First-principles data

r2SCAN+rVV10 predicts that NaKH2 (space group I-4m2) has a volume of 17.9 Å³/atom.
r2SCAN+rVV10, from the Fermi surface gives RbCd6 (space group P-31m) a mean plasma frequency of 5.31 eV.
PBEsol gives SnZn3Cu2Pd2 (space group Fmmm) (wavelength: 800, thickness: 10) a chroma C* of 14, a share of sunlight that a flat surface absorbs of 27 %, a transmittance of daylight through a film 10 nm thick of 39 %, a width of the hyperbolic range of photon energy of 0.00 eV and a contrast of the reflectance between polarisations at 800 nm of 4 points.
r2SCAN gives Al6BaGe2 (space group P4/mmm) a density of 4.04 g/cm³, an energy above competing phases of 101 meV/atom, a cohesive energy of 3.66 eV/atom and a states at Fermi level of 0.41 per eV per atom.